Ba2PbSnSe3S in Pm by PBEsol => bulk modulus 42 GPa
CsAgSe in P6_3/mmc by PBEsol => bulk modulus 32 GPa
Sc4As3N in Pm-3m by PET-OMAD-S (machine-learned potential) => bulk modulus 104 GPa
ordered LaGa0.5Al0.5 in R3m by r2SCAN+D3(BJ) => bulk modulus 33 GPa
KMgN3O6 in R3 by PBEsol => bulk modulus 35 GPa
WNi6Sn in P4/mmm by PET-OMat-S (machine-learned potential) => bulk modulus 189 GPa
Ti3Mo2Cu in P4/mmm by PBEsol => bulk modulus 164 GPa
ZnNi2Ga in P4/mmm by SevenNet-l3i5 (machine-learned potential) (remark: doubtful: it relaxed to a cell whose proportions differ from the given one's by over 8%) => bulk modulus 147 GPa
Mn8N in Fm-3m by PBEsol (remark: doubtful) => bulk modulus 234 GPa
TiTaCSe2 in P3m1 by rVV10 => bulk modulus 68 GPa
Sc2CF2 in P-3m1 by HSE06+D3(BJ) => bulk modulus 88 GPa
ZrSn3S8 in R-3m by rVV10 => bulk modulus 35 GPa